Simulation summary

Compound; Space group; Case; Functional; Remark; Result
boron-doped AlN, rocksalt phase, doping level 16.7% of cation sites; -; stress-free, one quasi-random Al40B8N48 cell; PBEsol; the same calculation in r2SCAN+rVV10 missed its lab check; energy relative to the wurtzite phase 322.1 meV per formula unit
Al2O3 on In0.5Ga0.5As(001) with cation termination; -; "O atom (bonded to 4 Al at 1.86 to 2.05 Å; 5.2 Å from the defect's centre; 5.2 Å into the amorphous Al2O3 from the interface) at an O vacancy (charge +2; 5.8 Å into the amorphous Al2O3 from the interface) in a stack"; PBEsol ΔSCF on HSE06 geometries; "atoms' shifts narrowly missed their lab check; one small model of the interface; the alloy is an ordered stand-in; atoms move off their sites"; "defect-induced shift in the O 1s binding energy of the same atom 1.65 eV; initial-state O 1s binding energy shift relative to the same atom in the defect-free structure 1.79 eV; final-state term of ΔEB(O 1s) relative to the same atom in the defect-free model -0.14 eV"
one oxygen atom introduced into the amorphous Ru70Ta30 structure; -; in one cell, at the highest saddle of the easiest endless path, with nearby atoms Ta 2.00, Ru 2.03, Ru 2.07, Ta 2.55 Å away, without zero-point energy; r2SCAN; "not checked against measurements; for H in metallic glasses such barriers are mostly above the measured ones; a learned potential made the glass"; "activation energy of permeability (per atom, from triplet-state O2 gas) -0.97 eV; Ea for diffusion 2.02 eV"
OH-terminated α-cristobalite SiO2(101) bearing 4.9 single Si–OH groups per square nanometer; -; "N atom (in C8H21HfN2O; bonded to 2 C and Hf; one of 2 alike) of the adsorbed product of the step O-Hf(NEt2)3* + H2O → O-Hf(NEt2)2(OH)* + HNEt2 (earlier: Hf(NEt2)4 binds at O-H and loses NEt2 as HNEt2), coverage 0.61 per nm²"; HSE06 ΔSCF on r2SCAN+rVV10 geometries; "its lab check passed, but had no case like this; the product may have lower forms"; N 1s BE (vs. E_vac of the adsorbate-free surface, one-point calibration to experiment) 402.62 eV
wurtzite AlN with In on 8.33% of the cation sites; -; (0001) film at -1% biaxial strain, one quasi-random Al44In4N48 cell; LDA; the same calculation in r2SCAN+rVV10 missed its lab check; "ion-clamped dielectric constant perpendicular to c 4.63; ε∞,∥ 4.87"
monoclinic hafnia; #14; pair made of a Si-on-Hf substitution and an O vacancy defect, charge -1, at a 3-fold site of O, C1 symmetry; RPBE at r2SCAN's lattice; -; average distance between the defect Si atom and 2 neighboring O atoms 1.739 Å
SiGe (F-43m) with C on 6.25% of the Si sites (1.5×10²¹ cm⁻³); -; ordered alloy, periodic array of neutral dopants, at the undoped r2SCAN lattice, no spin-orbit coupling; LAK on r2SCAN geometries; not checked against measurements; L-valley energy relative to the conduction band minimum in the undoped host 0.451 eV
Mo on Te's site beside a vacancy of Te across the layer in free-standing monolayer 2H-MoTe2; -; -; rev-vdW-DF2; not checked against measurements; "formation energy when neutral (from bcc Mo and solid Te) 5.58 eV; ΔEf, neutral charge state, Mo-rich conditions 5.04 eV; ΔEf, neutral charge state, Te-rich conditions 6.11 eV"
gas-phase reaction between WOCl4 and HI yielding the addition product W(OH)Cl4I; -; -; transition-state theory with Eckart tunneling on CCSD(T)//ωB97X-D3(BJ); "not checked against measurements; may be far slower at low pressure; its basis overbinds saddles with such heavy atoms, so the barrier is probably too low"; "base-10 logarithm of the limiting high-pressure rate constant k∞ in cm³ molecule⁻¹ s⁻¹ at 100 °C -26.7; base-10 logarithm of the limiting high-pressure rate constant k∞ in cm³ molecule⁻¹ s⁻¹ at 200 °C -24.0; base-10 logarithm of the limiting high-pressure rate constant k∞ in cm³ molecule⁻¹ s⁻¹ at 300 °C -22.2; base-10 logarithm of the limiting high-pressure rate constant k∞ in cm³ molecule⁻¹ s⁻¹ at 400 °C -20.8"
reaction Ta(N(CH3)2)3(NH2)* → Ta(HN(CH3)2)(N(CH3)2)2(NH)* on N-terminated ε-TaN(10-11); -; -; harmonic transition-state theory on RPBE//rev-vdW-DF2; -; "base-10 logarithm of the forward reaction rate constant in s⁻¹ at 200 °C -1.4; base-10 logarithm of the forward reaction rate constant in s⁻¹ at 300 °C 1.3; base-10 logarithm of the forward reaction rate constant in s⁻¹ at 400 °C 3.3; log10(k_rev/s⁻¹) at 300 °C -3.4"
clean TiN(100) surface; -; "reaction RuO4 → RuO3* + O* at a full inhibitor layer of isopropanol (bound by iPrOH → C3H7O* + ½ H2; 5.0 per nm²), less one molecule per cell,, 1.78 nm² cell, gas at 10 Pa"; transition-state theory on rev-vdW-DF2//r2SCAN+rVV10; "not checked against measurements; from a constrained structure, not a true saddle; its electronic state is in doubt; with estimated vibrations"; log10 of the reaction probability at 250 °C 0.0
a single Ir adatom on graphene; -; -; transition-state theory on rev-vdW-DF2 with r2SCAN+rVV10's prefactor; "the same calculation in r2SCAN+rVV10 missed its lab check on barriers; only a scale, as the barrier is under 3 kT"; "hopping rate per path in the easiest direction at 25 °C 3e+11 s⁻¹; hopping rate per path in the easiest direction at 100 °C 4.1e+11 s⁻¹; hopping rate per path in the easiest direction at 250 °C 5.6e+11 s⁻¹; hopping rate per path in the easiest direction at 400 °C 6.8e+11 s⁻¹"
clean Ge(001)-2×1, strained by −3.0% in its plane; -; "reaction Ge2H6(g) → GeH3* + GeH3* (dissociative adsorption; the two halves go to facing atoms of two dimer rows) at whichever two nearby dimer atoms give the lowest path (bare Ge and bare Ge), 2.41 nm² cell"; r2SCAN+rVV10; -; "length of the shorter of the two new Ge–Ge bonds in the product 2.42 Å; maximum length of the two newly formed Ge-Ge bonds in the product state 2.42 Å"
wurtzite gallium nitride; -; N vacancy defect, charge 0, spin 1/2, about Cs symmetry, nucleus: Ga with 4 N at 1.94 to 1.95 Å, 5.57 Å from the atom with the most spin, mean of 4 alike; HSE06; the sign means little, as η is near 1; "e²qQ/h for ⁶⁹Ga -2.01 MHz; quadrupole asymmetry parameter 0.93"
amorphous 4:2:3 indium-gallium-zinc oxide; -; metal with a share of the trapped electrons at an O vacancy (charge 0); LAK ΔSCF on r2SCAN geometries; "not checked against measurements; a learned potential made the glass; some sites may ionize in a larger cell; some sites include a lasting rearrangement of the glass"; In 3d XPS binding-energy shift from the element's average in the defect-free film (mean over the 7 sites 5-fold coordinated by O) -0.41 eV
4H-silicon carbide; -; pair made of a B-on-C substitution and a B-on-C substitution, 4H polytype, charge +1, spin 1/2, on the quasi-cubic site of C and the quasi-cubic site of C, about C1 symmetry, nucleus: Si with 3 C at 1.88 to 1.89 Å and 1 B at 1.95 Å, 3.46 Å from the atom with the most spin; HSE06; "probably depends on the cell's size; the isotropic part lacks core polarization"; "smallest-magnitude principal value of the ²⁹Si hyperfine tensor 5.83 MHz; median-magnitude eigenvalue of A(²⁹Si) 16.6 MHz; ²⁹Si A-tensor eigenvalue of greatest magnitude 17.2 MHz"
H–C pair (neutral atoms, isolated); -; lowest electronic state found, relative to the separate atoms; scalar-relativistic ωB97M-V; not checked against measurements; "interaction potential at an internuclear distance of 0.6 Å 9.268 eV; interaction potential at an internuclear distance of 0.7 Å 2.710 eV; interaction potential at an internuclear distance of 0.8 Å -0.797 eV; interaction potential at an internuclear distance of 0.9 Å -2.588 eV"
gas-phase reaction BH2Et → BHEt + H; -; -; PBE0-D3(BJ); not checked against measurements; "BDE at 298 K 417.2 kJ mol⁻¹; molar reaction entropy Δ_rS_m at 298 K and 1 bar 119 J/(mol K)"
alpha-quartz GeO2; P3121; interstitial F; r2SCAN; -; "shortest F–Ge bond length, q = +1 1.89 Å; shortest F–Ge bond length, q = 0 1.85 Å"
an isolated pair of neutral Br and W atoms; -; lowest electronic state found, relative to the separate atoms; scalar-relativistic PBE0; not checked against measurements; "interaction potential at an internuclear distance of 0.35 Å 8838.7 eV; interaction potential at an internuclear distance of 0.4 Å 6036.1 eV; interaction potential at an internuclear distance of 0.45 Å 4256.4 eV; interaction potential at an internuclear distance of 0.5 Å 3053.1 eV; interaction potential at an internuclear distance of 0.6 Å 1596.3 eV; interaction potential at an internuclear distance of 0.7 Å 890.5 eV"
gaseous ReO3(OH); -; name: hydroxotrioxorhenium; B2GP-PLYP-D3(BJ)//ωB97X-D3(BJ); not checked against measurements; "adiabatic ionization energy (AIE) 11.87 eV; EA_v 0.46 eV; electron affinity E(optimized neutral) − E(optimized anion) 1.36 eV; VDE (anion) 2.02 eV"
sapphire (aluminum oxide); -; Ru interstitial, net spin 2 μB at charge +4 and 1 μB at charge +3; DD-r2SCAN; "the same atoms are lower as another defect; it has rearranged away from the named sites; an unsure charge correction"; "generalized coordinate change ΔQ, charge states +4/+3 1.12 amu^½ Å; peak atomic displacement for the +4/+3 charge-state pair 0.10 Å"
bare Mo(110) slab; -; "MoO2Cl2 adsorbed on a full inhibitor layer of acetic acid (bound by AcOH → C2H3O* + O* + ½ H2; 3.9 per nm²), less one molecule per cell,, 1.54 nm² cell, gas at 10 Pa"; transition-state theory on rev-vdW-DF2//r2SCAN+rVV10; "not checked against measurements; with estimated vibrations"; common logarithm of the fraction of sites occupied by the intact molecule at equilibrium at 400 °C, disregarding reactions 0.0
non-crystalline InGaZnO4; -; "H atom (neighbours In at 1.82 Å (which has 4 O), In at 1.93 Å (5 O); nearest O at 2.54 and 2.61 Å) at an O vacancy holding two H (charge 0; as one H on metal and a hydroxyl; the missing O was bonded to 3 In; nearest metals In at 2.0 Å, In at 2.1 Å, In at 2.3 Å, Zn at 3.0 Å and Zn at 3.2 Å)"; LAK on r2SCAN geometries; "such values missed their lab check, which had only other elements; a learned potential made the glass; it may ionize in a larger cell; includes a lasting rearrangement of the glass"; "²H C_Q 0.065 MHz; η (EFG) 0.18"
atomic Cl adlayer on Si-terminated TiSi(210) (b < c < a); -; 0.97 nm² cell; optB88-vdW//rev-vdW-DF2; "not checked against measurements; at best metastable in rev-vdW-DF2"; mean reaction energy per adsorbate for forming the adlayer from Cl2(g), at 12.3 nm⁻² -1.56 eV
acid dissociation [ZrCl3(OH)(H2O)2] ⇌ [ZrCl3(OH)2(H2O)]⁻ + H⁺ in water; -; -; ωB97M-V/SMD//B3LYP-D4 with 12 explicit outer waters plus a DLPNO-CCSD(T) correction found without them; "the same calculation in ωB97M-V/SMD missed its lab check; the method's mean absolute error on like measurements is 1.9 log units"; pKa value at 25 °C 4.9
bixbyite In2O3; Ia-3; P on O's site, charge +5, P relaxed off the site, like an interstitial beside a vacancy, no free-carrier scattering, 1e20 defects/cm³; r2SCAN + T-matrix and Boltzmann transport; "this method missed its lab check on dopants that give free carriers; the defect's scattering is probably a little low; rough, as an atom is too loosely held to be harmonic"; "average phonon-defect relaxation rate 1/τ at 0.5 THz, force-constant change only 7.9 ns⁻¹; average phonon-defect relaxation rate 1/τ at 1 THz, force-constant change only 170 ns⁻¹; average phonon-defect relaxation rate 1/τ at 1.5 THz, force-constant change only 200 ns⁻¹; average phonon-defect relaxation rate 1/τ at 2 THz, force-constant change only 140 ns⁻¹; average phonon-defect relaxation rate 1/τ at 3 THz, force-constant change only 200 ns⁻¹; average phonon-defect relaxation rate 1/τ at 4 THz, force-constant change only 170 ns⁻¹"
BO(ads) → B(ads) + O(ads) on γ-TiAl(110) (Al-terminated); -; -; RPBE//rev-vdW-DF2; -; intrinsic activation energy of the surface step, from the adsorbed reactant 1.14 eV
reaction of Ir(CH2CHCH2)3 vapor with 9 equiv of HCOOH gas yielding solid iridium, 18 equiv of CO gas and 33/2 equiv of H2 gas; -; -; ωB97M(2) with measured sublimation enthalpies; the same calculation in ωB97M-V missed its lab check; enthalpy of reaction at 298 K 13.16 eV
Sn-doped InAs (F-43m, 6.25% of In sites substituted, 1.1×10²¹ cm⁻³); -; periodic array of neutral dopants, at the undoped r2SCAN+rVV10 lattice; r2SCAN; not checked against measurements; change in the Fermi level's height above the CBM on including SOC (rigid bands of the undoped host filled with as many electrons) -0.004 eV
3R-MoS2; R3m; C on S's site, on the 3a site with 3 Mo neighbours at a mean 2.40 Å, with the pure elements as reservoirs; r2SCAN+rVV10 with HSE06 band edges; not checked against measurements; "defect formation enthalpy with the Fermi energy at midgap 3.84 eV; defect charge state q (EF at midgap) -1 e"
complex formation step NH3 + [Ga(NH3)(H2O)5]³⁺ ⇌ [Ga(NH3)2(H2O)4]³⁺ + H2O in aqueous medium; -; -; r2SCAN-D4/SMD//B3LYP-D4 with no outer waters; "the same calculation in ωB97M-V/SMD missed its lab check; the method's mean absolute error on like measurements is 8.8 log units"; log10 of the complex formation constant at 25 °C 7.6